Calculated properties

| crystal | space group | system | functional | remark | result |
|---|---|---|---|---|---|
| otherwise bare Si(001)-2×1 with one C atom in the nearest like top site that isn't bonded to the site | - | reaction SiH2* → SiH* + H* (decomposition of an adsorbed fragment; the group's H moves to a surface Si atom that is two bonds from its site) bridging the two atoms of one dimer (Si and Si), in-plane supercell area 2.36 nm² | r²SCAN+rVV10 | not checked against measurements; the path was followed in a higher electronic state | ΔE_rxn 0.05 eV |
| InGaZnO4 in a low-density amorphous state at 5.24 g/cm³ | - | Zn atom (bonded to 4 O and 1 H; to 4 O without the defect; 1.73 Å from the defect) at interstitial H (charge -1; as H on metal; nearest metals Zn at 1.6 Å, Zn at 1.7 Å, Ga at 2.7 Å, Zn at 3.1 Å and In at 3.1 Å) | r²SCAN | such values missed their lab check; a learned potential made the glass; usually not the lowest form at this charge | ⁶⁷Zn quadrupole coupling constant (C_Q) 14.0 MHz; η_Q 0.87 |
| single N atom on a pristine freestanding h-BN monolayer | - | - | RPBE-D3(0) on r²SCAN+rVV10 geometries | r2SCAN+rVV10 missed the one such barrier measured; bonds of the sheet break open; the atom probably desorbs more easily than it passes; changing places with one of the sheet's atoms may be far easier; changing places with one of the sheet's atoms is probably far easier; partly strain, at r2SCAN+rVV10's lattice constant | through-sheet diffusion barrier measured from the landing position 2.28 eV |
| P63mc ZnO containing 1.2×10²¹ cm⁻³ of Ga_Zn substitutional defects (2.78% of Zn sites) | - | periodic charge-neutral doping, pristine r2SCAN lattice constants, SOC not included | TASK on r²SCAN geometries | the same calculation in HSE06 missed its lab check | free-carrier optical mass for light polarised along c (rigid-band host, equal electron concentration) 0.447 m_e; optical effective mass perpendicular to the c axis (undoped host, rigid bands, same electron concentration) 0.467 m_e |
| rutile tin(IV) oxide | P42/mnm | Zn_Sn center, defects of charge -2, no scattering by free electrons or holes, mean over crystal directions | PBEsol (partly with r²SCAN force constants) + T-matrix and Boltzmann transport | the same calculation in r2SCAN missed its lab check on dopants that give free carriers; the defect's scattering is probably a little low; the change in the bonds probably reaches beyond the atoms calculated | defect concentration at which κ_latt(300 K) is 10% below its defect-free value 5.6e+19 per cm³; defect concentration at which κ_latt(300 K) is 50% below its defect-free value 7.6e+20 per cm³ |
| *SiH2Cl2 → *SiHCl2 + *H on Mo3Si(110) (Si-terminated) | - | - | harmonic transition-state theory on optB88-vdW//rev-vdW-DF2 | the same calculation in rev-vdW-DF2 missed its lab check on barriers | log₁₀ of the forward rate constant k_f (s⁻¹) at 200 °C 10.9; log₁₀ of the forward rate constant k_f (s⁻¹) at 300 °C 11.3; log₁₀ of the forward rate constant k_f (s⁻¹) at 400 °C 11.7; log10 of the reactive sticking probability at 300 °C 0.0 |
| the transition state in the aqueous cleavage of the Ge-Si bond of GeH-Si at a corner of a ten-atom cage cut from silicon and capped with H, as on a (111) face, with Si elsewhere (a cluster model of SiGe) by HF | - | 3 further explicit waters, etchant at 1 mol/L, direct path with no adduct; at this point: Ge-F forms, Ge-Si breaks and H transfer | ωB97M-V/SMD//B3LYP-D4 | - | Wiberg bond index of the Ge–Si bond to the leaving group 0.07; intrinsic atomic orbital partial charge on the central germanium atom 0.52 e; intrinsic atomic orbital (IAO) charge of the departing silicon -0.26 e; forming-bond Ge–F Wiberg index 0.54 |
| dissociative attachment process e + CHF2O → O + CHF2⁻ in the gas phase | - | parent molecule: difluoromethoxy radical | ωB97M-V//ωB97X-D3(BJ) | not checked against measurements | thermochemical threshold at 0 K 3.58 eV |
| single layer of In2S3 adopting an α-In2Se3-type lattice | - | at +1% biaxial strain, uniform polarization reversal at fixed lattice, starting with the fourfold metal below and sixfold above, s is the path length over all atoms | r²SCAN+rVV10 | not checked against measurements | ΔV at s = 2.17 Å (vacuum above minus vacuum below) -0.38 V; ΔV at s = 2.45 Å (vacuum above minus vacuum below) 0.00 V |
| clean (110) surface of tungsten | - | (cyclopentadienyl)tris(dimethylamido)hafnium adsorbed on a full inhibitor layer of CF3COOH (bound by CF3COOH → C2OF3* + O* + ½ H2; 3.4 per nm²), in-plane cell area 1.48 nm² | transition-state theory on r²SCAN+rVV10 | not checked against measurements; the adsorbed precursor is ionized, so this holds only at about one per cell; with estimated vibrations | Arrhenius desorption activation energy of the intact molecule at 250 °C 1.20 eV; log10 of the prefactor of molecular desorption in s⁻¹ at 250 °C 19.1; log10 of the molecular desorption rate constant in s⁻¹ at 150 °C 4.8; log10 of the molecular desorption rate constant in s⁻¹ at 250 °C 7.6; log10 of the molecular desorption rate constant in s⁻¹ at 350 °C 9.4 |
| CrB-type SrSi | Cmcm | axes c < a < b | PBEsol + Boltzmann transport with electron-phonon scattering | the same calculation in r2SCAN missed its lab check on Hall coefficients for a constant mean free path; so anisotropic that a polycrystal's value can lie far from the mean; the functionals disagree on the Hall coefficient's sign | weak-field ordinary Hall coefficient at 295 K with the magnetic field along the a axis -14.2 ×10⁻¹⁰ m³/C; ordinary R_H (B ∥ b, B → 0, 295 K) 10.2 ×10⁻¹⁰ m³/C; low-field ordinary R_H (295 K, H ∥ c) 2.46 ×10⁻¹⁰ m³/C; direction-averaged ordinary low-field Hall coefficient R_H at 295 K (negative for electrons) -0.516 ×10⁻¹⁰ m³/C |
| dissociation of adsorbed CF3C(O)CC(CF)O into adsorbed CF2C(O)CC(CF)O and F on Cu(111) | - | - | harmonic transition-state theory on rev-vdW-DF2 | this method missed its lab check on barriers | log₁₀ of the forward rate constant k_f (s⁻¹) at 200 °C 4.9; log₁₀ of the forward rate constant k_f (s⁻¹) at 300 °C 6.4; log₁₀ of the forward rate constant k_f (s⁻¹) at 400 °C 7.4; log10 of the reverse rate constant in s⁻¹ at 300 °C, per site at unit coverages 10.4 |
| CH3C(O)2CHC(CH)O/Ru(10-11) | - | - | rev-vdW-DF2 | - | total net Bader charge summed over the adsorbate atoms -1.82 e; adsorption-induced work function shift Δφ for a surface area of 0.93 nm² per adsorbate -0.61 eV; maximum harmonic vibrational wavenumber of the adsorbate 3039 1/cm |
| bridged organosilica glass (SiCOH) with 25% CH2 and 75% O bridges (simulated as Si32C16O48H32) | - | reaction Si-O + HCl → Si-Cl + H-O of one molecule with one Si-O bond, one typical bond, r = 1.63 Å, θ(Si–O–Si) = 140°, nearest neighbors of attacked Si: 3 O and 1 C, of leaving O: 2 Si | PBE0-D3(BJ) on r²SCAN+rVV10 geometries | not checked against measurements; the glass is a bond-switching model | reactant complex energy with respect to the isolated molecule and the empty glass -0.34 eV |
| adsorbate-free m-ZrO2(-111) | - | etch step CF4(g) → CF3 (on 1 O) + F (on 1 Zr) (CF4 breaking its C-F bond), 1.33 nm² slab cell | r²SCAN+rVV10 | - | zero-point energy contribution to the activation energy from the adsorbed state -0.05 eV; zero-point correction to the apparent activation barrier, measured from the separated reactants -0.03 eV; ZPE correction to the adsorption energy before reaction 0.02 eV; zero-point energy correction to the reaction energy, from separated reactants to product 0.03 eV |
| Ir | Fm-3m | intrinsic stacking fault on (111) | r²SCAN | - | planar fault energy 437 mJ/m²; unrelaxed fault energy 447 mJ/m² |